With HSE06 hybrid DFT, we obtain for interstitial O2 in amorphous Ga-Zn-O (Ga:Zn = 2:1) (remark: a learned potential made the glass; not checked against measurements; it may sooner change its charge at most sites; a lower hop is often missed; one hop doesn't show how mobile it is) a spread (1σ) over sites adjacent to voids in the lowest barrier for an elementary O2 diffusion step at charge 0 of 1.06 eV.